| Crystal | Symmetry | Theory | Volume [Å³ per atom] |
|---|---|---|---|
| ZrTi3Te8 | R-3m | r²SCAN+D3(BJ) | 29.0 |